First-principles data

When a free-standing 2D crystal of Al1 N2 P1 is calculated with r²SCAN, the electron affinity is 4.2 eV.